1. tetragonal Rh3Si (101) surface (No. 140), t_film = 4.3 Å: PBEsol density of states within about 0.2 eV of the Fermi level 1.433 states/eV per atom
2. tetragonal HfV2Ga4 (No. 139): WC density of states within about 0.2 eV of the Fermi level 0.373 states/eV per atom
3. WMoS2Se2 (P2/m), sheet, 2 layers: MS1 ionization potential 4.84 eV
4. tetragonal V3Cr5 (110) surface (No. 123), t_film = 6.1 Å: PBEsol surface energy 3.46 J/m²